Crystal & Symmetry & Case & Functional & Result \\
\hline
Na4CuAgP2 & C2/m & - & r2SCAN shifted to the HSE06 gap & theoretical onset above band gap 0.29 eV; direct absorption at 589 nm 34 per μm \\
RbPdH & Cmcm & - & r2SCAN shifted to the HSE06 gap & direct absorption at 589 nm 3.8 per μm \\
ScFeP & Pnma & - & r2SCAN with spin–orbit coupling & orbital moments (spins along b, Sc) -0.013 μB; orbital moments (spins along b, Fe) 0.057 μB; orbital moments (spins along a, Sc) -0.013 μB; orbital moments (spins along a, Fe) 0.059 μB \\
Al2Se5 & C2/m & p-type transport & HSE06 with spin–orbit coupling & Seebeck coefficient at 900 K (doping 1e+18 per cm³) 720 μV/K; Seebeck coefficient at 900 K (doping 1e+19 per cm³) 522 μV/K; Seebeck coefficient at 900 K (doping 1e+20 per cm³) 325 μV/K; Seebeck coefficient at 900 K (doping 1e+21 per cm³) 137 μV/K \\
Lu4Hf3O12 & P-1 & niobium-for-hafnium substitution (Nb_Hf), Wyckoff 1a (0, 0, 0), at the chemical potential limit that most favors the defect & r2SCAN with HSE06 band edges & formation energy with Fermi level in mid gap -0.60 eV \\
Ni2WSe4 & I-42m & - & r2SCAN with spin–orbit coupling & orbital moments (spins along c, Se) 0.001 μB; orbital moments (spins along a, Se) 0.002 μB \\
AuVS2 & P63/mmc & - & r2SCAN & sizes of spin moments (with spin-orbit coupling, V) 0.78 μB \\
Mg3Ir3CuGa2 & P-62m & - & r2SCAN & field gradient Vzz (Ir) -21.8 ×10²¹ V/m²; field gradient's asymmetry (Ir) 0.40 \\